DFT results

GaIr$_{4}$La$_{2}$P$_{3}$ [P$\bar{4}$m2] | r²SCAN | L*: 72 | color coordinate a*: 3 | b*: 3 | C*$_{ab}$: 4
AuSrO$_{2}$ [C2/m] | r²SCAN | elastic tensor component C$_{44}$: 20.8 GPa | elastic tensor component C$_{55}$: 45.0 GPa | elastic tensor component C$_{66}$: 27.2 GPa | elastic tensor component C$_{15}$: -0.7 GPa | elastic tensor component C$_{25}$: 0.8 GPa | elastic tensor component C$_{35}$: 0.2 GPa
CrGeAsO [Pmc2$_{1}$] | r²SCAN | Bader volume averaged over Cr sites: 12.6 Å3 | Bader volume averaged over Ge sites: 16.2 Å3 | Bader volume averaged over As sites: 23.8 Å3 | Bader volume averaged over O sites: 13.9 Å3
CoTaSi [P2$_{1}$/m] | r²SCAN | calculated E$_{gap}$: 0.00 eV